DFT-r2SCAN run on Sn₆STe₅ in P-3m1, at 3 GPa (remark: without LO-TO splitting) finished: highest phonon wavenumber at q = 0 (without LO–TO splitting) = 194 cm⁻¹
DFT-HSE06 run on HfZr4Cu in P4/mmm, on the lattice of HfZr4Ag (remark: without LO-TO splitting) finished: highest phonon wavenumber at q = 0 (without LO–TO splitting) = 170 cm⁻¹
DFT-PBEsol run on CSi₃ in P-6m2, +2.25% biaxial strain in the (0001) plane (remark: without LO-TO splitting) finished: highest phonon wavenumber at q = 0 (without LO–TO splitting) = 744 cm⁻¹
PET-OMAD-S (machine-learned potential) run on Cs2HgSiSe4 in I-4, on the lattice of Cs2HgGeSe4 (remark: without LO-TO splitting) finished: highest phonon wavenumber at q = 0 (without LO–TO splitting) = 388 cm⁻¹
MACE-MPA-0 (machine-learned potential) run on Pt₃Nb₂ in Immm (remark: without LO-TO splitting) finished: highest phonon wavenumber at q = 0 (without LO–TO splitting) = 187 cm⁻¹
DFT-PBEsol run on RbKZn2Bi2 in P-3m1 (remark: without LO-TO splitting) finished: highest phonon wavenumber at q = 0 (without LO–TO splitting) = 172 cm⁻¹
PET-MAD-S 1.6 (machine-learned potential) run on MgSiF6 in Fm-3m (remark: without LO-TO splitting) finished: highest phonon wavenumber at q = 0 (without LO–TO splitting) = 736 cm⁻¹
SOGGA run on In₂Cu₆N in Fm-3m (remark: without LO-TO splitting) finished: highest phonon wavenumber at q = 0 (without LO–TO splitting) = 406 cm⁻¹